orthorhombic Hf3Pd3Al2 intermetallic in Cmcm, (001) surface plane
functional: r2SCAN meta-GGA
work function Φ: 4.19 eV

α-zirconium oxide phosphate, (20-3) surface plane
functional: r2SCAN meta-GGA
surface energy per unit area: 0.74 J m-2

monoclinic Sc4SiTe3 in P2/c, neutral V_Te defect
functional: r2SCAN meta-GGA
change in total cell magnetization due to one vacancy: 0.00 μB

orthorhombic YPd4Si2 (yttrium palladium silicide) in Pnma, (001) surface plane
functional: r2SCAN meta-GGA
surface energy per unit area: 1.31 J m-2